Simulation summary

compound & system & theory & remark & result \\
\hline
scission of SiH3CH3* into CH3* and SiH3* on Si-terminated TiSi2 (111) in the C54 structure, precovered with 8.8 silicon atoms per nm² & A = 1.36 nm² & rev-vdW-DF2 & this method missed its lab check on clean surfaces' barriers & barrier height from the adsorbed reactant to the transition state 1.61 eV; reverse activation energy relative to the separately adsorbed products 2.21 eV; saddle-point energy with respect to the gaseous reactant 1.31 eV \\
the reaction (CH3)3CNH2* → CH3C(CH2)(CH3)NH2* + H* on Mo(110) precovered with 10.7 O per nm² & 1.12 nm² cell & r²SCAN+rVV10//rev-vdW-DF2 & the same calculation in rev-vdW-DF2 missed its lab check on clean surfaces' barriers; the layer has a lower arrangement that the search missed; the layer rearranges into a higher form than its reference, and a lower one may exist & barrier height from the adsorbed reactant to the transition state 1.01 eV; coverage-induced shift of the transition-state energy from its clean-surface value, both relative to the gas phase 0.30 eV \\
Al(CH3)F* → AlF* + CH3* on Pt(111) & - & rev-vdW-DF2 & this method missed its lab check; a bond is so stretched that an adsorbate may be little more than its pieces & barrier height from the adsorbed reactant to the transition state 0.00 eV \\
CH3CHNCH3(a) → CH3CNCH3(a) + H(a) on the Al-terminated (10-11) face of Ni2Al3 & - & rev-vdW-DF2 & this method missed its lab check & barrier height from the adsorbed reactant to the transition state 0.57 eV; saddle-point energy with respect to the gaseous reactant -1.73 eV \\
the reaction SiIOH* → OH* + SiI* on Mo/Si-terminated tetragonal MoSi2(110) & - & RPBE//rev-vdW-DF2 & - & barrier height from the adsorbed reactant to the transition state 1.20 eV \\
the reaction Al(CH2CHCH2)I* → Al(CH2CHCH2)* + I* on Al-terminated NiAl(100) & - & RPBE//rev-vdW-DF2 & - & barrier height from the adsorbed reactant to the transition state 0.13 eV \\
the reaction IrH(PF3)4* → IrH(PF3)3* + PF3* on Ir(111) precovered with 5.6 NH per nm² & 1.61 nm² cell & RPBE//rev-vdW-DF2 & the layer has a lower arrangement that the search missed; the barrier may be too high, as the path starts above the reactants' lowest state; the layer rearranges into a higher form than its reference, and a lower one may exist; the search may have missed a lower arrangement of the layer; a lower path, on which other bonds change too, may exist; only an estimate, as no saddle converged; the reactant is unbound in this method, so this means little & barrier height from the adsorbed reactant to the transition state 1.98 eV \\
I loss from adsorbed AlI3 to give AlI2* and I* on the Al/Rh termination of RhAl(110) in the presence of preadsorbed Rh (15.8 atoms nm⁻²) & A = 1.01 nm² & r²SCAN+rVV10//rev-vdW-DF2 & the same calculation in rev-vdW-DF2 missed its lab check on clean surfaces' barriers; the surface itself rearranges; a bond is so stretched that an adsorbate may be little more than its pieces; an adsorbed state may be short-lived; it may split as it lands; a ligand has nearly left the adsorbed molecule & barrier height from the adsorbed reactant to the transition state 0.35 eV \\
Ru(dmbd)(CO)3* → Ru(CO)3* + dmbd* on Ru(0001) with 3.8 NH nm⁻² preadsorbed & 1.59 nm² cell, dmbd: 2,3-dimethylbutadiene & optB88-vdW//rev-vdW-DF2 & the same calculation in rev-vdW-DF2 missed its lab check on clean surfaces' barriers; a ligand is bound by another atom than usual; a lower path may have been missed; only an estimate, as no saddle converged & barrier height from the adsorbed reactant to the transition state 1.77 eV \\
NH2* → NH* + H*, Al/Cu-terminated θ-CuAl2(101) & - & RPBE//rev-vdW-DF2 & - & barrier height from the adsorbed reactant to the transition state 1.50 eV \\
the reaction SiH2N(CH3)2* → N(CH3)2* + SiH2* on Si/Ti-terminated Ti5Si3(0001) & - & r²SCAN+rVV10//rev-vdW-DF2 & the same calculation in rev-vdW-DF2 missed its lab check; run without spin, with rev-vdW-DF2's change with spin added; the program warned about an electronic state & barrier height from the adsorbed reactant to the transition state 1.36 eV \\
the reaction Ir(C2H4)2(Cp)* → Ir(cyclo[CCHCHCHCH])(C2H4)2* + H* on Si-terminated IrSi(011) (axes b < a < c) & - & rev-vdW-DF2 & this method missed its lab check; the barrier may be far too high, as the path may not begin at the reactant's lowest pose & barrier height from the adsorbed reactant to the transition state 1.22 eV \\
reaction cyclo[C(CH3)(NCH3)N(CH3)SiH]* → SiHN(C(CH3)(NCH3))(CH3)* on Ni/Si-terminated NiSi(010) (axes b < a < c) & - & rev-vdW-DF2 & this method missed its lab check & barrier height from the adsorbed reactant to the transition state 0.11 eV \\
reaction Al(N(CH3)3)* → Al* + N(CH3)3* on Rh(111) precovered with 9.9 AlCl per nm² & A = 1.01 nm² & r²SCAN+rVV10//rev-vdW-DF2 & the same calculation in rev-vdW-DF2 missed its lab check on clean surfaces' barriers; the surface itself rearranges; the layer rearranges into a higher form than its reference, and a lower one may exist; an adsorbed state may be short-lived; the saddle has no imaginary mode on a rigid slab; the slab's lower magnetic state isn't used & barrier height from the adsorbed reactant to the transition state 0.59 eV \\
reaction Co(tmeda)Cl2* → Co(tmeda)Cl* + Cl* on Co/Si-terminated CoSi2(110) & tmeda: tetramethylethylenediamine & RPBE//rev-vdW-DF2 & - & barrier height from the adsorbed reactant to the transition state 0.04 eV; saddle-point energy with respect to the gaseous reactant -0.03 eV \\
reaction Hf(MeCp)(NH)* → Hf(NH)* + (MeCp)* on Hf/N-terminated HfN(100) & - & rev-vdW-DF2 & this method missed its lab check; close to its periodic image, so may depend on the cell's size & barrier height from the adsorbed reactant to the transition state 1.84 eV \\
surface reaction CH3CH* → CH2CH* + H* over η2-CuAl(001) (Al/Cu termination, b < c < a setting) & - & rev-vdW-DF2 & this method missed its lab check & barrier height from the adsorbed reactant to the transition state 1.16 eV \\
Al(CH3CH(CH2)CH3)2Cl* → Al(CH3CH(CH2)CH3)Cl* + CH3CH(CH2)CH3* on the Al/Ru-terminated RuAl(110) surface & - & r²SCAN+rVV10//rev-vdW-DF2 & the same calculation in rev-vdW-DF2 missed its lab check; the slab's lower magnetic state isn't used & barrier height from the adsorbed reactant to the transition state 0.25 eV; saddle-point energy with respect to the gaseous reactant -2.71 eV \\
Cl loss from SiBrCl3* to give SiBrCl2* and Cl* on the Si-terminated (210) facet of HfSi (axis convention b < c < a) & - & rev-vdW-DF2 & this method missed its lab check & barrier height from the adsorbed reactant to the transition state 0.33 eV; saddle-point energy with respect to the gaseous reactant -0.42 eV \\
the reaction SiI2OCH3* → SiIOCH3* + I* on Si-terminated ZrSi2(021) (axes c < a < b) & - & rev-vdW-DF2 & this method missed its lab check & barrier height from the adsorbed reactant to the transition state 0.18 eV \\
Br loss from MoBr4* to give MoBr3* and Br* on the Si-terminated (110) facet of Mo3Si already carrying 5.9 I adatoms per nm² & A = 1.35 nm² & rev-vdW-DF2 & this method missed its lab check on clean surfaces' barriers; an adsorbed state may be short-lived & barrier height from the adsorbed reactant to the transition state 0.54 eV \\
SiFI2(a) → SiI2(a) + F(a) on the Si-terminated (110) face of Mo5Si3 & - & rev-vdW-DF2 & this method missed its lab check & barrier height from the adsorbed reactant to the transition state 0.78 eV \\
the reaction SiH3Cl* → SiH3* + Cl* on Ni-terminated δ-Ni2Si(100) (axes b < a < c) precovered with 2.9 PF3 per nm² & 1.05 nm² cell & rev-vdW-DF2 & this method missed its lab check on clean surfaces' barriers; an adsorbed state may be short-lived; it may split as it lands; the barrier may be too high, as the path starts above the reactants' lowest state; the layer rearranges into a higher form than its reference, and a lower one may exist & barrier height from the adsorbed reactant to the transition state 0.64 eV \\
transfer of one chlorine atom from Si2Cl6* to the surface, leaving SiCl2SiCl3*, on CoSi(100) (Co/Si-terminated, 3.4 preadsorbed PF3/nm²) & A = 1.17 nm² & rev-vdW-DF2 & this method missed its lab check on clean surfaces' barriers & barrier height from the adsorbed reactant to the transition state 0.17 eV; saddle-point energy with respect to the gaseous reactant -0.88 eV; coverage-induced shift of the transition-state energy from its clean-surface value, both relative to the gas phase 0.70 eV \\